DFT results

reaction SiH2I2* → SiH2I* + I* on Si-terminated PtSi(011) (axes b < a < c) precovered with 3.8 CH2CHCH2 per nm², slab area 1.58 × 10⁻¹⁴ cm² per cell by harmonic transition-state theory on r2SCAN+rVV10//rev-vdW-DF2 (remark: the same calculation in rev-vdW-DF2 missed its lab check on clean surfaces' barriers; the barrier may be too high, as the path starts above the reactants' lowest state) => log10 of the forward rate constant in s⁻¹ (200 °C) 0.9, log10 of the forward rate constant in s⁻¹ (300 °C) 2.9, log10 of the forward rate constant in s⁻¹ (400 °C) 4.4, log10 of the backward rate constant in s⁻¹ (300 °C, per site at unit coverages) -3.7, log10 of the reaction probability per collision from the gas (300 °C, if the layer doesn't block it) -9.2
H-transfer step from adsorbed CH2NH to the Ni(111) surface, CH2NH* → CH2N* + H* by harmonic transition-state theory on RPBE//rev-vdW-DF2 => log10 of the forward rate constant in s⁻¹ (200 °C) 6.5, log10 of the forward rate constant in s⁻¹ (300 °C) 7.7, log10 of the forward rate constant in s⁻¹ (400 °C) 8.6, log10 of the backward rate constant in s⁻¹ (300 °C, per site at unit coverages) 2.7, log10 of the reaction probability per collision from the gas (300 °C) -6.6
reaction Ru(chd)(CO)3* → Ru(cyclo[CH2CHCHCHCHCH])(CO)3* + H* on Ru(10-15), chd: 1,3-cyclohexadiene by harmonic transition-state theory on rev-vdW-DF2 (remark: this method missed its lab check on barriers; the barrier may be far too high, as the path may not begin at the reactant's lowest pose; it probably has a faster way to split) => log10 of the forward rate constant in s⁻¹ (200 °C) 6.8, log10 of the forward rate constant in s⁻¹ (300 °C) 8.0, log10 of the forward rate constant in s⁻¹ (400 °C) 8.9, log10 of the backward rate constant in s⁻¹ (300 °C, per site at unit coverages) -5.6, log10 of the reaction probability per collision from the gas (300 °C) 0.0
reaction cyclo[CCHCHCHCHCH]* → cyclo[CCCHCHCHCH]* + H* on Si-terminated TiSi(210) (axes b < c < a) by harmonic transition-state theory on optB88-vdW//rev-vdW-DF2 (remark: the same calculation in rev-vdW-DF2 missed its lab check on barriers) => log10 of the forward rate constant in s⁻¹ (200 °C) 4.0, log10 of the forward rate constant in s⁻¹ (300 °C) 5.6, log10 of the forward rate constant in s⁻¹ (400 °C) 6.7, log10 of the backward rate constant in s⁻¹ (300 °C, per site at unit coverages) 8.3
SiCl3N(CH3)2(ads) → N(CH3)2(ads) + SiCl3(ads) on NiSi2(111) with Si termination by harmonic transition-state theory on RPBE//rev-vdW-DF2 (remark: only an estimate, as no saddle converged; further bonds break past the saddle; the reactant is unbound in this method, so this means little) => log10 of the forward rate constant in s⁻¹ (200 °C) -2.3, log10 of the forward rate constant in s⁻¹ (300 °C) 0.0, log10 of the forward rate constant in s⁻¹ (400 °C) 1.6
H-transfer step from adsorbed CH2C to the Mo(111) surface, CH2C* → CHC* + H* by harmonic transition-state theory on r2SCAN+rVV10//rev-vdW-DF2 (remark: the same calculation in rev-vdW-DF2 missed its lab check on barriers) => log10 of the forward rate constant in s⁻¹ (200 °C) 12.0, log10 of the forward rate constant in s⁻¹ (300 °C) 12.2, log10 of the forward rate constant in s⁻¹ (400 °C) 12.3, log10 of the backward rate constant in s⁻¹ (300 °C, per site at unit coverages) 3.7
surface reaction CH2NH(ads) → CHNH(ads) + H(ads) on C49-TiSi2(021) with Si termination (lattice parameters a < c < b) by harmonic transition-state theory on optB88-vdW//rev-vdW-DF2 (remark: the same calculation in rev-vdW-DF2 missed its lab check on barriers; the surface itself rearranges) => log10 of the forward rate constant in s⁻¹ (200 °C) 5.1, log10 of the forward rate constant in s⁻¹ (300 °C) 6.5, log10 of the forward rate constant in s⁻¹ (400 °C) 7.5
the reaction Ta(NH)I4* → TaNI4* + H* on N-terminated ε-TaN(10-11) by harmonic transition-state theory on optB88-vdW//rev-vdW-DF2 (remark: the same calculation in rev-vdW-DF2 missed its lab check on barriers; only an estimate, as no saddle converged; further bonds break past the saddle) => log10 of the forward rate constant in s⁻¹ (200 °C) 6.8, log10 of the forward rate constant in s⁻¹ (300 °C) 7.9, log10 of the forward rate constant in s⁻¹ (400 °C) 8.7, log10 of the backward rate constant in s⁻¹ (300 °C, per site at unit coverages) -1.0
H-transfer step from adsorbed AlHCl to the Cu(111) surface, AlHCl* → AlCl* + H* by harmonic transition-state theory on rev-vdW-DF2 (remark: this method missed its lab check on barriers) => log10 of the forward rate constant in s⁻¹ (200 °C) 12.8, log10 of the forward rate constant in s⁻¹ (300 °C) 12.8, log10 of the forward rate constant in s⁻¹ (400 °C) 12.9, log10 of the backward rate constant in s⁻¹ (300 °C, per site at unit coverages) 10.7
C2(ads) → 2 C(ads) on CoSi(100) (Co/Si termination) by harmonic transition-state theory on r2SCAN+rVV10//rev-vdW-DF2 (remark: the same calculation in rev-vdW-DF2 missed its lab check on barriers; the surface itself rearranges; the slab's lower magnetic state isn't used) => log10 of the forward rate constant in s⁻¹ (200 °C) -11.9, log10 of the forward rate constant in s⁻¹ (300 °C) -7.6, log10 of the forward rate constant in s⁻¹ (400 °C) -4.5, log10 of the backward rate constant in s⁻¹ (300 °C, per site at unit coverages) 5.0
splitting of CH3NC(CH3)NCH2* into CH3CNCH2* + CH3N* on the mixed nickel/silicon-terminated NiSi(111) surface by harmonic transition-state theory on RPBE//rev-vdW-DF2 (remark: the surface itself rearranges) => log10 of the forward rate constant in s⁻¹ (200 °C) -0.6, log10 of the forward rate constant in s⁻¹ (300 °C) 1.8, log10 of the forward rate constant in s⁻¹ (400 °C) 3.4, log10 of the backward rate constant in s⁻¹ (300 °C, per site at unit coverages) 0.4, log10 of the reaction probability per collision from the gas (300 °C) -2.6
reaction CH3N(CH3)CH2C(CH3)O(a) → CH3N(CH3)CHC(CH3)O(a) + H(a) on δ-Ni2Si(100), Ni termination, b < a < c axis convention by harmonic transition-state theory on optB88-vdW//rev-vdW-DF2 (remark: the same calculation in rev-vdW-DF2 missed its lab check on barriers) => log10 of the forward rate constant in s⁻¹ (200 °C) 6.2, log10 of the forward rate constant in s⁻¹ (300 °C) 7.6, log10 of the forward rate constant in s⁻¹ (400 °C) 8.6, log10 of the backward rate constant in s⁻¹ (300 °C, per site at unit coverages) 7.0, log10 of the reaction probability per collision from the gas (300 °C) 0.0
splitting of CHNH* into CH* + NH* on the mixed nitrogen/titanium-terminated TiN(100) surface by harmonic transition-state theory on rev-vdW-DF2 (remark: this method missed its lab check on barriers) => log10 of the forward rate constant in s⁻¹ (200 °C) -5.0, log10 of the forward rate constant in s⁻¹ (300 °C) -1.8, log10 of the forward rate constant in s⁻¹ (400 °C) 0.4, log10 of the backward rate constant in s⁻¹ (300 °C, per site at unit coverages) 7.6
cyclo[CCH2CH2CHCHCH2CH2CH]* + O* → cyclo[CCH2CH2CHCHCHCH2CH]* + OH* on Rh(211) by harmonic transition-state theory on optB88-vdW//rev-vdW-DF2 (remark: the same calculation in rev-vdW-DF2 missed its lab check on barriers; a lower path, on which other bonds change too, may exist) => log10 of the forward rate constant in s⁻¹ (200 °C, per site at unit coverages) -2.7, log10 of the forward rate constant in s⁻¹ (300 °C, per site at unit coverages) -0.1, log10 of the forward rate constant in s⁻¹ (400 °C, per site at unit coverages) 1.8, log10 of the backward rate constant in s⁻¹ (300 °C, per site at unit coverages) -3.8
Al(CH3CH(CH2)CH3)2(Me-amd)(ad) → Al(CH3CH(CH2)CH3)(Me-amd)(ad) + CH3CH(CH2)CH3(ad) (CoAl(110) slab, Al/Co termination), Me-amd: N,N'-dimethylacetamidinate by harmonic transition-state theory on rev-vdW-DF2 (remark: this method missed its lab check on barriers; the program warned about an electronic state; the saddle has no imaginary mode on a rigid slab) => log10 of the forward rate constant in s⁻¹ (200 °C) 8.2, log10 of the forward rate constant in s⁻¹ (300 °C) 8.9, log10 of the forward rate constant in s⁻¹ (400 °C) 9.4
decomposition of CH2C(O)CHC(CH2)O* to CH2CCHC(CH2)O* and O* on the Sc/Si-terminated (010) surface of ScSi indexed with c < a < b by harmonic transition-state theory on optB88-vdW//rev-vdW-DF2 (remark: the same calculation in rev-vdW-DF2 missed its lab check on barriers) => log10 of the forward rate constant in s⁻¹ (200 °C) -3.3, log10 of the forward rate constant in s⁻¹ (300 °C) -0.5, log10 of the forward rate constant in s⁻¹ (400 °C) 1.5